HSE06 on r²SCAN geometries predicts that an In atom (bonded to 4 O; 3.24 Å from the defect) at an O vacancy holding two H (charge 0; as two H on metals; the missing O was bonded to 3 Ga; nearest metals Ga at 2.1 Å, Ga at 2.3 Å, Ga at 2.9 Å, Zn at 3.0 Å and Ga at 3.2 Å) in amorphous indium gallium zinc oxide with an atomic ratio of In:Ga:Zn = 1:4:1 (remark: such values missed their lab check, which had only other elements; a learned potential made the glass; includes a lasting rearrangement of the glass) has a ¹¹⁵In C_Q of 215 MHz. r²SCAN gives an O atom (bonded to 3 Ga and 1 Zn; to 2 Ga and 1 Zn without the defect; 3.70 Å from the defect) at an O vacancy (charge +2; the missing O was bonded to 2 In, 1 Ga and 1 Zn; nearest metals In at 2.0 Å, Zn at 2.0 Å, In at 2.4 Å, Ga at 2.6 Å and Ga at 3.6 Å) in amorphous indium gallium zinc oxide with an atomic ratio of In:Ga:Zn = 2:3:1 (remark: not checked against measurements; a learned potential made the glass; without the cell's charged background, about 0.2 eV higher per unit of positive charge; with the core hole its sign may differ) an initial-state contribution to the O 1s binding energy shift from the average over O atoms in the defect-free film of 0.13 eV and a ΔEB(O 1s, initial state) with respect to the same site in the defect-free cell of 0.03 eV.